First-principles data

[PBEsol] Bi at the Σ13 (431)[-111] symmetric tilt grain boundary in bcc Mo, areal solute density 1/1.01 nm⁻² (remark: only its sign in r2SCAN was checked against measurements): Rice-Wang embrittlement energy per solute atom, signed negative for embrittlers and positive for cohesion enhancers, solute not redistributed after cleavage = -2.46 eV